At the DFT-PBE level, Hf2ZrO6 [P-3m1] shows a length of lattice vector a of 3.604 Å, a c of 8.830 Å, a density ρ of 9.095 g cm⁻³ and an average nearest-neighbor distance of 2.206 Å.
According to rev-vdW-DF2, AlB₅N₆ [Cm] has a length of lattice vector a of 4.514 Å, a b of 7.809 Å, a c of 6.106 Å, a density ρ of 2.636 g cm⁻³, an average nearest-neighbor distance of 1.489 Å and a β (conventional cell) of 105.0 deg.
At the DFT-PBEsol level, lead(II) zirconate (PbZrO₃) [P4mm] shows a length of lattice vector a of 4.105 Å, a c of 4.251 Å, a density ρ of 8.029 g cm⁻³ and an average nearest-neighbor distance of 2.125 Å. When PbZrO3 (Pbam) is measured, the density is 8.3 g/cm³.
At the DFT-PBEsol level, CaSnPbCl₆ [P312] (+2.4% biaxial strain in the (0001) plane) shows a length of lattice vector a of 7.242 Å, a c of 5.810 Å, a density ρ of 3.642 g cm⁻³, an average nearest-neighbor distance of 2.780 Å, a distance from calcium to the closest atom in its first coordination shell of 2.757 Å and a distance from calcium to the furthest atom in its first coordination sphere of 2.757 Å.